{"compound": "Tl3SeF", "space_group": "P21/m", "method": "HSE06", "theoretical smallest valence-to-conduction band separation at the same k-point [eV]": 1.42, "bandgap calculated with spin–orbit coupling (SOC) [eV]": 0.35, "theoretical smallest direct gap including spin–orbit coupling (SOC) [eV]": 1.29}
{"compound": "C14H14Br2N6O", "space_group": "P-1", "method": "HSE06", "theoretical smallest valence-to-conduction band separation at the same k-point [eV]": 3.79, "bandgap calculated with spin–orbit coupling (SOC) [eV]": 3.79}
{"compound": "double perovskite RuHoSr2O6", "method": "HSE06", "remark": "4f levels left out", "theoretical smallest valence-to-conduction band separation at the same k-point [eV]": 2.53}
{"compound": "CsCl-type BaS", "method": "HSE06", "theoretical smallest valence-to-conduction band separation at the same k-point [eV]": 2.51, "bandgap calculated with spin–orbit coupling (SOC) [eV]": 2.42, "experimental value": "BaS (Fm-3m): band gap = 3.78 eV; BaS (phase not stated): smallest direct gap = 3.94 eV (2 K, at X)"}
{"compound": "monoclinic Mg3Mo2O10H2", "space_group": "P21/c", "method": "HSE06", "theoretical smallest valence-to-conduction band separation at the same k-point [eV]": 5.65, "bandgap calculated with spin–orbit coupling (SOC) [eV]": 5.65}
{"compound": "monoclinic Pu2YRb3Se6", "space_group": "C2/m", "method": "HSE06", "theoretical smallest valence-to-conduction band separation at the same k-point [eV]": 2.58}
{"compound": "orthorhombic C6H14Cl4N4", "space_group": "Pnnm", "method": "r2SCAN+rVV10", "theoretical smallest valence-to-conduction band separation at the same k-point [eV]": 4.09}
{"compound": "cubic NpK2SbO6", "space_group": "Fm-3m", "method": "HSE06", "theoretical smallest valence-to-conduction band separation at the same k-point [eV]": 2.55}